Task: estimate the r2SCAN+U result for BaCoOsO6 [P312].
Answer: n-type DOS effective mass 5.8 mₑ, Nc at 300 K 3.5e+20 per cm³, energy separation to the next conduction band of the same spin 0.00 eV, mh 12 mₑ, density-of-states mass md* for holes 10 mₑ and 300 K effective density of valence-band states NV 8.1e+20 per cm³